Within r2SCAN, orthorhombic Pd6Al5 [Immm] is found to have a Pd 4d electron count per atom (filled states) of 9.4, a mean energy of the filled palladium 4d states measured from the Fermi level of -3.89 eV, an Al 3p electron count per atom (filled states) of 2.2 and a mean energy of the filled aluminum 3p states measured from the Fermi level of -4.20 eV.
tetragonal Sn3Sb [P4/mmm] was studied in r²SCAN+rVV10, where its Sn 5s electron count per atom (filled states) equals 1.5, its mean energy of the filled tin 5s states measured from the Fermi level equals -6.94 eV, its Sn 5p electron count per atom (filled states) equals 2.4, its mean energy of the filled tin 5p states measured from the Fermi level equals -3.13 eV, its Sb 5s electron count per atom (filled states) equals 1.7 and its mean energy of the filled antimony 5s states measured from the Fermi level equals -9.13 eV.
Within r²SCAN+rVV10, tetragonal In2TeSe2 [I41md] is found to have an In 5s electron count per atom (filled states) of 1.0, a mean energy of the filled indium 5s states measured from the valence band edge of -5.58 eV, an In 5p electron count per atom (filled states) of 1.6, a Te 5s electron count per atom (filled states) of 1.7, a mean energy of the filled tellurium 5s states measured from the valence band edge of -10.06 eV and a Te 5p electron count per atom (filled states) of 4.4.
Within r2SCAN, tetragonal YAgP2 [P4/nmm] is found to have an Y 4d electron count per atom (filled states) of 2.1, an Ag 4d electron count per atom (filled states) of 9.8, a mean energy of the filled silver 4d states measured from the Fermi level of -4.77 eV, a P 3p electron count per atom (filled states) of 3.7 and a mean energy of the filled phosphorus 3p states measured from the Fermi level of -2.73 eV.
tetragonal Lu2Ru3Si5 [P4/mnc] was studied in r2SCAN, where its Lu 5d electron count per atom (filled states) equals 2.4, its mean energy of the filled lutetium 5d states measured from the Fermi level equals -3.23 eV, its Lu 4f electron count per atom (filled states) equals 14, its mean energy of the filled lutetium 4f states measured from the Fermi level equals -4.90 eV, its Ru 4d electron count per atom (filled states) equals 7.5 and its mean energy of the filled ruthenium 4d states measured from the Fermi level equals -3.03 eV.
Within r2SCAN, rhombohedral Hf2CuGa3 [R-3m] is found to have a Ga 4p electron count per atom (filled states) of 2.4 and a mean energy of the filled gallium 4p states measured from the Fermi level of -3.87 eV.
Within r2SCAN, tetragonal WNi4Pt4 [I4/mmm] is found to have a W 5d electron count per atom (filled states) of 4.8, a mean energy of the filled tungsten 5d states measured from the Fermi level of -4.02 eV, a Ni 3d electron count per atom (filled states) of 8.8, a mean energy of the filled nickel 3d states measured from the Fermi level of -1.88 eV, a Pt 5d electron count per atom (filled states) of 8.9 and a mean energy of the filled platinum 5d states measured from the Fermi level of -4.13 eV.
tetragonal PtCrTiO6 [P42nm] was studied in r2SCAN, where its Pt 5d electron count per atom (filled states) equals 7.5, its mean energy of the filled platinum 5d states measured from the Fermi level equals -4.47 eV, its Cr 3d electron count per atom (filled states) equals 4.0, its mean energy of the filled chromium 3d states measured from the Fermi level equals -3.26 eV, its Ti 3d electron count per atom (filled states) equals 1.9 and its mean energy of the filled titanium 3d states measured from the Fermi level equals -4.48 eV.